First-principles data

We ran r²SCAN ΔSCF on r²SCAN+rVV10 geometries on an F atom (bonded to C; F-C 1.35 Å) of intact adsorbed hexafluorobutadiene on amorphous Al₂O₃ with 7.2 F atoms/nm² (surface concentration Γ = 0.90 nm⁻²) (remark: not checked against measurements; one small patch, and a learned potential made the glass; the surface is metastable, as it has a lower form) and found that its core-level F 1s binding-energy shift (relative to F bonded to C in gaseous C4F6, 1.35 Å from its heavy neighbour) is 0.16 eV, its initial-state part of the F 1s shift (relative to F bonded to C in gaseous C4F6, 1.35 Å from its heavy neighbour) is 0.93 eV and its final-state (screening) part of the F 1s shift (relative to F bonded to C in gaseous C4F6, 1.35 Å from its heavy neighbour) is -0.77 eV.